Simulation summary

| Formula | Case | Theory | Remark | Ground-state Bader charge of Ga [e] | Bader charge on Ga in the core-hole state, including the charge of the hole [e] |
|---|---|---|---|---|---|
| adsorbate-free β-Ga2O3(010) | surface Ga atom (bonded to 5 O; 1.7 Å below the adsorbate-free surface's top heavy atom) beside intact adsorbed hexafluoroacetylacetone (enol), coverage 0.73 per nm² | r²SCAN on r²SCAN+rVV10 geometries | the surface is metastable, as it has a lower form; at best metastable, as a reacted form is lower; a bond of the surface opens | 1.95 | 2.33 |
| bare In0.5Ga0.5As(110) surface | surface Ga atom (bonded to 3 As, and to 2 O of the adsorbate; 2.1 Å below the adsorbate-free surface's top heavy atom) beside reacted O3 (split into O2 (on As and Ga) and O (on As and Ga)), coverage 0.69 per nm² | r²SCAN on r²SCAN+rVV10 geometries | the alloy is an ordered stand-in; other products may be lower | 1.20 | 1.22 |